Simulation summary

Compound	Space group	System	Method	Remark	¹⁴N NQCC [MHz]	Voronoi spin population of the atom [electrons]
wurtzite AlN	-	Ca–Mg complex (CaAl–MgAl), charge +1, spin 3/2, about Cs symmetry, nucleus: N with 2 Al at 1.86 to 1.87 Å, 1 Mg at 2.11 Å and 1 Ca at 2.20 Å, with the most spin	r2SCAN on HSE06 geometries	a state with opposed spins is lower; the ground state is unsure	5.28	0.715
wurtzite GaN	P6_3mc	Fe–Be complex (Fe_Ga–Be_i), charge +2, spin 5/2, about Cs symmetry, nucleus: N with 3 Ga at 1.94 to 1.96 Å and 1 Fe at 1.96 Å, 1.96 Å from the atom with the most spin	r2SCAN on HSE06 geometries	-	-0.54	0.202